Simulation summary

At the RPBE level, a single Au adatom on Co(0001) under 1.5% of biaxial compression shows a nearest-neighbor Co distance at the saddle point of the minimum-barrier hop of 2.54 angstrom, a transition-state height above the clean surface's topmost atom, for the lowest-barrier hop of 2.18 angstrom, a Bader charge at the saddle point of the lowest-barrier hop of -0.31 e and a magnitude of the adatom's Hirshfeld magnetic moment (spin only) at the easiest hop's transition state of 0.09 Bohr magnetons.
At the GGA-PBEsol level, a single Rh atom adsorbed on a pseudomorphic Co single layer on Rh(111) (remark: a lower site may have been missed; it's partly embedded in the top layer; the added element's arrangement is assumed) shows a nearest-neighbor Co distance at the lowest-energy site of 2.27 angstrom, a z_ad − z_top(clean) at the lowest-energy site of 0.86 angstrom, a Bader charge at the most stable site of -0.29 e and a magnitude of the Hirshfeld atomic spin population N↑ − N↓ of the adatom at the minimum-energy site of 0.76 Bohr magnetons.